Computed values

formula	system	method	¹¹B Fermi contact term A_iso [MHz]	¹¹B anisotropic hyperfine constant b (A∥ = a + 2b) [MHz]	nuclear quadrupole coupling constant of ¹¹B [MHz]	integrated spin magnetization in the atom's Voronoi volume [electrons]
hexagonal boron nitride	complex formed by Si substituting for B and Si substituting for B (Si_B–Si_B), at the measured lattice, charge +1, spin 1/2, about C1 symmetry, nucleus: B with 3 N at 1.43 to 1.46 Å, 2.63 Å from the atom with the most spin	PBEsol on HSE06 geometries	-1.32	0.53	3.40	0.007